Computed values

La3AuO6 in P2/m by HSE12 => median optical transition energy 9.891 eV
Zr3TiO8 in Pm, monoclinic by DFT-r2SCAN => median optical transition energy 7.742 eV
BaSrGeAs2 in P2_1, monoclinic by HSEsol => median optical transition energy 3.574 eV
Pb3PdO4 in I4/mmm, tetragonal by TASK => median optical transition energy 3.920 eV
Sr2MgH6 in P-3m1, trigonal by DFT-r2SCAN => median optical transition energy 6.520 eV
Mg3BN3 in P4/mmm, tetragonal by r2SCAN+rVV10 => median optical transition energy 7.746 eV
HfTi2S6 in C2/m, monoclinic by r2SCAN+D3(BJ) => median optical transition energy 2.704 eV
Cd4S3Se in Cm, monoclinic by evGW0@r2SCAN => median optical transition energy 6.615 eV
Na2LaReN4 in C2, monoclinic by r2SCAN0 => median optical transition energy 7.127 eV
YScS3 in Cmcm, orthorhombic by DFT-HSE06 => median optical transition energy 5.929 eV
Tl2CdTiO4 in I-4, tetragonal by DFT-r2SCAN => median optical transition energy 6.137 eV
Sr8SnPbO12 in R-3, rhombohedral by MN15 => median optical transition energy 11.79 eV